First-principles data

formula, functional, remark, binding energy (positive if they attract) (between neutral defects) [eV]
paired Zr_Mo and O_S substitutionals at adjacent sites in free-standing monolayer 2H-MoS2, r2SCAN+rVV10, not checked against measurements, 0.59